Computed values

compound	symmetry	case	method	remark	result
α-cristobalite SiO2(101) with 4.9 single silanols per nm²	-	N atom (in C10H26HfN3; bonded to H, C and Hf; accepting an H bond from O) of the adsorbed product of the step O-Hf(NEt2)3* → O-Hf(NHEt)(NEt2)2* + CH2=CH2 (earlier: Hf(NEt2)4 binds at O-H and loses NEt2 as HNEt2), coverage 0.61 per nm²	HSE06 ΔSCF on r²SCAN+rVV10 geometries	not checked against measurements; the product may have lower forms	N 1s binding-energy shift relative to gas-phase Hf(NEt2)4 (N bonded to 2 C and Hf) 0.52 eV
amorphous In-Ga oxide (In:Ga = 1:2)	-	In atom (bonded to 6 O; to 5 O without the defect; 2.85 Å from the defect) at interstitial H (charge -1; as a hydroxyl; nearest metals Ga at 2.5 Å, Ga at 2.6 Å, In at 2.8 Å, In at 3.0 Å and In at 3.1 Å)	r2SCAN	such values missed their lab check, which had only other elements; a learned potential made the glass; metals trap two of the electrons, and in HSE06 such forms are almost never as stable as charge +1; includes a lasting rearrangement of the glass	quadrupole coupling constant C_Q of ¹¹⁵In 194 MHz; EFG asymmetry parameter η 0.82
a-In–Ga–Zn–O with cation ratio In:Ga:Zn = 1:1:2	-	O atom (bonded to 1 In, 1 Ga and 1 Zn; 2.82 Å from the defect) at an O vacancy holding one H (charge +1; as H on metal; the missing O was bonded to 1 Ga and 3 Zn; nearest metals Zn at 1.8 Å, Zn at 1.8 Å, Zn at 2.2 Å, Ga at 2.7 Å and Zn at 3.3 Å)	r2SCAN	not checked against measurements; a learned potential made the glass; without the cell's charged background, about 0.2 eV higher per unit of positive charge; with the core hole its sign may differ	initial-state O 1s core-level shift (CLS) from the mean O binding energy in the defect-free film -0.04 eV; ΔEB(O 1s, initial state) with respect to the same site in the defect-free cell 0.34 eV
MgO	Fm-3m	F on O's site next to interstitial H, charge +1, spin 1/2, about C3v symmetry, nucleus: Mg with 1 H at 2.00 Å and 6 O at 2.08 to 2.16 Å, 2.0 Å from the atom with the most spin	r²SCAN on HSE06 geometries	this charge is never the stable one	²⁵Mg quadrupolar coupling constant CQ 0.42 MHz; site spin magnetisation (Voronoi-cell integration) -0.006 electrons